Simulation summary

As_N-Li_Ga in wurtzite GaN (charge +1, spin 1/2, about C1 symmetry, nucleus: Ga with 4 N at 1.93 to 1.97 Å and 1 Li at 2.58 Å, 4.12 Å from the atom with the most spin) was studied in PBEsol on HSE06 geometries (remark: a lower, rearranged state exists), where its ⁶⁹Ga quadrupolar coupling constant C_Q equals 7.69 MHz and its atomic spin population (Voronoi partitioning) equals 0.004 electrons.

Cl_O-Li_Ga in β-Ga2O3 (charge +1, spin 1, on the Ga site with 4 O at a mean 1.84 Å and the O site with 3 Ga at a mean 1.91 Å, about Cs symmetry, nucleus: Ga with 4 O at 1.83 to 1.86 Å, 3.19 Å from the atom with the most spin, mean of 2 alike) was studied in DD-PBE0 on HSE06 geometries, where its ⁶⁹Ga quadrupolar coupling constant C_Q equals 18.0 MHz and its atomic spin population (Voronoi partitioning) equals -0.003 electrons.